DFT results

r²SCAN predicts that an In atom (bonded to 5 O; 3.05 Å from the defect) at interstitial H (charge +1; as a hydroxyl; nearest metals In at 2.7 Å, Zn at 2.8 Å, In at 2.8 Å, In at 3.1 Å and In at 3.1 Å) in melt-quenched amorphous InGaZnO4 (quench rate 270 K/ps) (remark: not checked against measurements; a learned potential made the glass; includes a lasting rearrangement of the glass; without the cell's charged background, about 0.2 eV higher per unit of positive charge; with the core hole its sign may differ) has an initial-state In 1s binding-energy shift (relative to its element's mean in the defect-free film) of 0.42 eV and an initial-state In 1s binding-energy shift (relative to the same atom without the defect) of 0.29 eV.